Simulation summary

r2SCAN predicts that HfPdGa2 (P4/mmm) has a computed energy band gap of 0.00 eV.
AM05 predicts that inverse perovskite Sc3InN has a computed energy band gap of 0.00 eV.